Compound, Space group, Method, Result
FeN₂Se₂, "C2/m, No. 12", r2SCAN + SOC, mL(Fe) with the spin axis along [1 0 0.71] 0.066 μB; mL(Se) with the spin axis along [1 0 0.71] 0.003 μB; orbital magnetic moment of iron with spins along [2 0 1̄] 0.073 μB; orbital magnetic moment of selenium with spins along [2 0 1̄] 0.001 μB
Mn2FeIr9, P4/mmm, r2SCAN + SOC, iron orbital moment m_orb for S ∥ c 0.102 μB; orbital magnetic moment of iron with spins along [110] 0.104 μB
TiFeZn, "I4mm, No. 107", r2SCAN + SOC, iron orbital moment m_orb for S ∥ c 0.055 μB; orbital contribution to the Ti magnetic moment with spins oriented along the a axis -0.018 μB; orbital contribution to the Fe magnetic moment with spins oriented along the a axis 0.053 μB
FeNi₃Al₄, "P4/mmm, No. 123", r2SCAN + SOC, orbital contribution to the Fe magnetic moment with spins oriented along the a axis 0.055 μB; iron orbital moment m_orb for S ∥ c 0.054 μB
Mn3Co2RuAs3, Amm2, r2SCAN + SOC, orbital moment μL of Co for b-axis magnetisation 0.026 μB
Cu2FeGaO4, P-3m1, r2SCAN + SOC, mL(Fe) with the spin axis along [−0.13 −0.25 1] 0.024 μB; orbital contribution to the Fe magnetic moment with spins oriented along the a axis 0.017 μB
FeRuRh₂Ir₄, "P4/mmm, No. 123", r2SCAN + SOC, orbital contribution to the Ir magnetic moment with spins oriented along the a axis 0.006 μB; orbital moment μL of Fe for b-axis magnetisation 0.100 μB; orbital moment μL of Ir for b-axis magnetisation -0.004 μB
FeCo₂ZnC, "C2/m, No. 12", r2SCAN + SOC, mL(Fe) with the spin axis along [0.44 0 1] 0.060 μB; mL(Co) with the spin axis along [0.44 0 1] 0.054 μB; mL(Fe) with the spin axis along [1 0 −0.81] 0.048 μB; mL(Co) with the spin axis along [1 0 −0.81] 0.058 μB
FeCo₆Ga, "P6̄m2, No. 187", r2SCAN + SOC, iron orbital moment m_orb for S ∥ c 0.062 μB; orbital contribution to the Fe magnetic moment with spins oriented along the a axis 0.063 μB
MnFeNi₄, "C2/m, No. 12", r2SCAN + SOC, mL(Mn) with the spin axis along [1 0 0.27] 0.016 μB; mL(Fe) with the spin axis along [1 0 0.27] 0.054 μB; mL(Mn) with the spin axis along [0.10 0 1] 0.014 μB; mL(Fe) with the spin axis along [0.10 0 1] 0.045 μB
BiScIrO6, P-31c, r2SCAN + SOC, mL(Ir) with the spin axis along [0.41 0 1] -0.002 μB; mL(O) with the spin axis along [0.41 0 1] 0.010 μB; mL(Ir) with the spin axis along [1 0 −0.12] -0.009 μB; mL(O) with the spin axis along [1 0 −0.12] 0.010 μB
Mn2IrGe, P4/mmm, r2SCAN + SOC, manganese orbital moment m_orb for S ∥ c 0.032 μB; germanium orbital moment m_orb for S ∥ c 0.006 μB; orbital contribution to the Mn magnetic moment with spins oriented along the a axis 0.048 μB; orbital contribution to the Ge magnetic moment with spins oriented along the a axis 0.006 μB
Hf₄MnCuP₂, "Pm, No. 6", r2SCAN + SOC, orbital magnetic moment of manganese with spins along [1 0 3̄] 0.006 μB; mL(Mn) with the spin axis along [1 0 0.36] 0.000 μB
Mn₂SnS₆, "C2/m, No. 12", r2SCAN + SOC, orbital moment μL of Mn for b-axis magnetisation 0.003 μB; mL(Mn) with the spin axis along [1 0 0.78] 0.003 μB
Co₄Si, "I4/m, No. 87", r2SCAN + SOC, silicon orbital moment m_orb for S ∥ c -0.002 μB; orbital contribution to the Si magnetic moment with spins oriented along the a axis -0.003 μB
Mn₃Fe, "Pmm2, No. 25", r2SCAN + SOC, orbital contribution to the Fe magnetic moment with spins oriented along the a axis 0.046 μB; orbital moment μL of Fe for b-axis magnetisation 0.045 μB
LaMnFeC2, I-4m2, r2SCAN + SOC, lanthanum orbital moment m_orb for S ∥ c -0.009 μB; manganese orbital moment m_orb for S ∥ c 0.019 μB; iron orbital moment m_orb for S ∥ c 0.028 μB; orbital contribution to the La magnetic moment with spins oriented along the a axis -0.011 μB; orbital contribution to the Mn magnetic moment with spins oriented along the a axis 0.025 μB
V2Pd3Pt, Pmm2, r2SCAN + SOC, mL(Pt) with the spin axis along [0.65 1 0] 0.016 μB
FeCoPd₂, "Cm, No. 8", r2SCAN + SOC, mL(Fe) with the spin axis along [−0.23 0 1] 0.062 μB; mL(Co) with the spin axis along [−0.23 0 1] 0.085 μB; mL(Fe) with the spin axis along [0.72 0 1] 0.048 μB; mL(Co) with the spin axis along [0.72 0 1] 0.087 μB
Zr₅FePb₃, "P6₃/mcm, No. 193", r2SCAN + SOC, iron orbital moment m_orb for S ∥ c 0.052 μB; lead orbital moment m_orb for S ∥ c 0.002 μB; orbital contribution to the Pb magnetic moment with spins oriented along the a axis 0.002 μB
O3-NaTiS₂, "R3̄m, No. 166", r2SCAN + SOC, titanium orbital moment m_orb for S ∥ c -0.015 μB
TaFeIrPt, Pmmm, r2SCAN + SOC, orbital moment μL of Ir for b-axis magnetisation 0.008 μB; orbital moment μL of Pt for b-axis magnetisation 0.002 μB; orbital contribution to the Ta magnetic moment with spins oriented along the a axis -0.040 μB; orbital contribution to the Fe magnetic moment with spins oriented along the a axis 0.075 μB
Y2CoP, Amm2, r2SCAN + SOC, cobalt orbital moment m_orb for S ∥ c 0.069 μB
Sr₂Eu(PO₄)₂, "R3̄m, No. 166", r2SCAN + SOC, europium orbital moment m_orb for S ∥ c 0.006 μB; orbital contribution to the Eu magnetic moment with spins oriented along the a axis 0.005 μB
V2Ni3Rh4, C2/m, r2SCAN + SOC, mL(V) with the spin axis along [0.55 0 1] -0.006 μB
V₂FeGe, "P2₁/m, No. 11", r2SCAN + SOC, iron orbital moment m_orb for S ∥ c 0.051 μB; orbital moment μL of Fe for b-axis magnetisation 0.047 μB
Cr₂MnZn, "P4mm, No. 99", r2SCAN + SOC, manganese orbital moment m_orb for S ∥ c 0.008 μB; orbital contribution to the Mn magnetic moment with spins oriented along the a axis 0.008 μB
ThCr2Si2-type LaCo₂P₂, "I4/mmm, No. 139", r2SCAN + SOC, cobalt orbital moment m_orb for S ∥ c 0.014 μB; orbital contribution to the Co magnetic moment with spins oriented along the a axis 0.016 μB
ordered Fe₅Ga₀.₅Al₂.₅, "I422, No. 97", r2SCAN + SOC, gallium orbital moment m_orb for S ∥ c -0.004 μB; orbital contribution to the Ga magnetic moment with spins oriented along the a axis -0.002 μB
TiMnAl₂, "Cmcm, No. 63", r2SCAN + SOC, orbital contribution to the Ti magnetic moment with spins oriented along the a axis -0.016 μB; orbital contribution to the Mn magnetic moment with spins oriented along the a axis 0.017 μB; manganese orbital moment m_orb for S ∥ c 0.018 μB
Ta₂MnFe, "Fm3̄m, No. 225", r2SCAN + SOC, manganese orbital moment m_orb for S ∥ c -0.007 μB
VCu₅Zn₄, "P4/mmm, No. 123", r2SCAN + SOC, vanadium orbital moment m_orb for S ∥ c -0.013 μB